[r2SCAN+rVV10] hexagonal GaN(10-10) covered by Al(100): closest atomic contact across the interface = 1.90 Å, interface dipole = -0.0519 eV
[r2SCAN+rVV10 with HSE06 band edges] BAsO4(100)/Ca4Sb2O(001) heterojunction: valence band step from the substrate to the film = -6.58 eV, conduction band step from the substrate to the film = -1.20 eV
[DFT-r2SCAN] Ta/Cd2SeTe(110) interface: interfacial energy = 0.674 J m⁻²
[r2SCAN+rVV10] P-6m2 WC(10-10) on Fd-3m Ge(110), fit 4: closest atomic contact across the interface = 1.97 Å, interface dipole = 1.07 eV
[r2SCAN+rVV10] Ti(0001) on Hf-ended SrHfO3(101) (orthorhombic perovskite structure) (remark: this method failed a lab check: a work of adhesion's change between two substrates): ideal work of separation = 2.20 J m⁻², W_adh (upper limit 2 × metal surface energy) = 2.20 J m⁻², wetting angle = 95.0 °
[r2SCAN+rVV10] AlN(0001)B covered by Ag3Sn(100), lattice match 3 (remark: this method failed a lab check: work of separation): ideal work of separation = 2.31 J m⁻²
[HSE06 with spin–orbit coupling] GaSb0.625As0.375/Al0.8125In0.1875As grown on Al0.8125In0.1875As(001): conduction band step from the first layer to the second layer = 0.0785 eV, valence band step from the second layer to the first layer = 1.17 eV, calculated bandgap of the first layer = 0.722 eV, calculated bandgap of the second layer = 1.97 eV
[r2SCAN+rVV10] P42/mnm RuO2(101) on P63/mmc WB2(0001): ideal work of separation = 4.85 J m⁻², closest atomic contact across the interface = 1.97 Å, contact potential V_c = 0.418 eV
[r2SCAN+rVV10 with HSE06 band edges] BaF2(111)/Ag5SbS4(110) heterojunction, lattice match 2: valence band step from the substrate to the film = -3.32 eV, conduction band step from the substrate to the film = 4.03 eV
[DFT-r2SCAN] rubidium beryllium niobium oxide RbBeNbO4 [P31c, No. 159], (0001) facet: surface energy γ = 0.45 J m⁻²
[r2SCAN+rVV10 with HSE06 band edges] MgI2(01-11)/IrP3(100) heterojunction: valence band step from the substrate to the film = -2.10 eV, conduction band step from the substrate to the film = 1.34 eV
[r2SCAN+rVV10 with HSE06 band edges] SnO2(110)/RuSb2(101) heterojunction: valence band step from the substrate to the film = -2.93 eV, conduction band step from the substrate to the film = -0.595 eV
[DFT-PBEsol] barium tin oxide Ba9SnO10 [P2_1, No. 4]: cell volume per atom = 20.5 Å^3/atom
[DFT-r2SCAN] Pd3Hf/amorphous ZrO2 gate stack (remark: a learned potential made the glass; this method failed a lab check: effective work function on HfO₂): effective workfunction Φ_eff = 4.28 eV
[r2SCAN+rVV10] CdTe(100) covered by CaO(100): ideal work of separation = 0.596 J m⁻², closest atomic contact across the interface = 2.26 Å, interface dipole = -1.81 eV
[r2SCAN+rVV10] Ni3B(011) covered by LaS(100), lattice match 2: ideal work of separation = 2.80 J m⁻², closest atomic contact across the interface = 2.18 Å, contact potential V_c = -2.87 eV